Calculated properties

When a Bi dopant on a Ti site (BiTi) in anatase titanium(IV) oxide [I41/amd] (charge 0, spin 1/2, about D2d symmetry, nucleus: Ti with 6 O at 1.88 to 1.99 Å, 6.19 Å from the atom with the most spin, mean of 4 alike) is calculated with r2SCAN on HSE06 geometries (remark: this charge is never the stable one), the ⁴⁷Ti quadrupolar coupling constant is -10.4 MHz and the integrated spin magnetization in the atom's Voronoi volume is 0.003 electrons.